DFT results

Ba2MgSi2O7 (space group C2/c), K on Ba's site, in the growth that favours it most by r²SCAN with HSE06 band edges (remark: further charges may be stable) -> formation energy with Fermi level in mid gap -0.24 eV